| Compound | Symmetry | Case | Method | Remark | Result |
|---|---|---|---|---|---|
| ordered Sc0.125Al0.875N | No. 8 | Pt in an interstitial position, ordered phase of the alloy | DD-RSH-CAM | a lower state may be missing; not converged with the cell's size; spin-orbit coupling matters here, and is left out; less sure for a partly filled d or f shell; this method missed its lab check | (0/+) level relative to the valence band maximum 1.89 eV; (0/+) level's depth below the conduction band minimum 4.11 eV; (2−/0) level relative to the valence band maximum 5.64 eV; (2−/0) level's depth below the conduction band minimum 0.37 eV |
| transition state of the gas-phase oxygen transfer Ir(hfac)(CO)2 + N2O → IrO(hfac)(CO)2 + N2 | - | singlet path, step 2 of 2; hfac: hexafluoroacetylacetonate | ωB97X-D3(BJ) | - | unsigned imaginary frequency νi 719 cm⁻¹; net Hirshfeld charge on the first reactant moiety 0.20 e |
| single cobalt adatom on Al(111) whose surface layer is a quarter Cu | - | - | r2SCAN+rVV10 | this method missed its lab check on metal adatoms; a lower site may have been missed; functionals disagree on its spin; the added element's arrangement is assumed; one such structure, met by chance | ΔE_ads relative to the free atom, after incorporation into or rearrangement of the surface -4.938 eV |
| β-Ga2O3 | C2/m | Sb on Ga's site, charge +1, spin 1/2, on the Ga site with 6 O at a mean 2.00 Å, about Cs symmetry, nucleus: Sb with 6 O at 2.05 to 2.17 Å, part of the defect and with the most spin | r2SCAN on HSE06 geometries | this charge is never the stable one | ¹²¹Sb nuclear quadrupole coupling constant -42.5 MHz; site spin magnetisation (Voronoi-cell integration) 0.258 electrons |
| Ta(110) (clean surface) | - | ordered monolayer of the carboxylic acid C12H22O2 (R-COOH → RCOO* + ½ H2, R = undec-10-enyl), Γ = 3.72 molecules nm⁻², 2/cell | BEEF-vdW on rev-vdW-DF2 geometries | not checked against measurements | work function of the unfunctionalized surface 5.01 eV |
| ZnTe (space group F-43m) doped with N to 1.1×10²¹ cm⁻³ (6.25% substitution of Te) | - | neutral dopants in a periodic supercell, lattice constants fixed at the undoped r2SCAN+rVV10 values, without SOC | TASK on r2SCAN geometries | not checked against measurements | Fermi level depth below the valence band maximum (undoped host, rigid-band approximation, same hole concentration) 0.258 eV; DOS at the Fermi level in the rigid-band approximation (undoped host, same hole density) 6.8e+21 per eV per cm³ |
| 4H-SiC | No. 186 | complex formed by an O-for-C substitution and a S-for-C substitution, ground-state structure at each charge state q | DFT-HSE06 | a charge isn't stable at this strain; not checked against measurements | formation enthalpy change of the defect in charge state 0 with -2% equibiaxial strain in the (001) plane 943 meV |
| ordered Hf0.5Zr0.5O2 | No. 7 | complex formed by a La-for-Hf substitution and a Si-for-Hf substitution, polar orthorhombic phase, Hf and Zr in alternate (001) planes, charge 0, spin 1/2, about C1 symmetry, nucleus: Zr with 7 O at 2.05 to 2.26 Å, 2.26 Å from the atom with the most spin | DFT-HSE06 | a lower, rearranged state exists | e²qQ/h (⁹¹Zr) -41.8 MHz; nuclear quadrupole coupling asymmetry η 0.07; site spin magnetisation (Voronoi-cell integration) -0.012 electrons; s-orbital spin population in the atom's PAW sphere -0.002 electrons; spin-up minus spin-down p occupation in the atom's PAW sphere -0.001 electrons; d-orbital spin population in the atom's PAW sphere -0.008 electrons |